1. amorphous InGaZnO4 of low density (4.75 g/cm³), O atom (bonded to 2 In and 1 Ga; 3.82 Å from the defect) at interstitial H (charge +1; as a hydroxyl; nearest metals Zn at 2.4 Å, Ga at 2.5 Å, Ga at 2.6 Å, In at 2.8 Å and In at 3.0 Å): DFT (r2SCAN) (remark: not checked against measurements; a learned potential made the glass; includes a lasting rearrangement of the glass; without the cell's charged background, about 0.2 eV higher per unit of positive charge; with the core hole its sign may differ) initial-state O 1s binding energy relative to the average for oxygen in the defect-free film -0.29 eV, defect-induced initial-state shift in the O 1s binding energy of the same atom 0.06 eV